Calculated properties

formula; symmetry; functional; remark; result
Sr3Ce2HfP6; C2/m; r2SCAN+rVV10; -; "hole mass (along b) 0.79 m_e; hole mass (along a) 0.79 m_e; hole mass (normal to the ab plane) 1.3 m_e"
sodium beryllium scandium telluride NaBeScTe₃; Cmcm; r2SCAN+rVV10; -; "mean Bader basin volume (Na) 10.6 Å³; mean Bader basin volume (Be) 3.2 Å³; mean Bader basin volume (Sc) 11.6 Å³; mean Bader basin volume (Te) 45.2 Å³"
protactinium plutonium oxide Pa₂PuO₇; R3̄m; r2SCAN meta-GGA; -; "nearest neighbours (Pa–O) 2.09 Å; nearest neighbours (Pu–O) 2.29 Å"
yttrium palladium copper silicide Y₂Pd₃CuSi₄; P4̄m2; r2SCAN meta-GGA; metallic, and in good metals electrons carry most of the heat; "bulk over shear modulus 2.75; longitudinal sound speed 5.55 km/s; transverse sound speed 2.75 km/s; mean sound speed 3.08 km/s; Debye temperature 358 K; minimum lattice thermal conductivity 0.94 W/(m K)"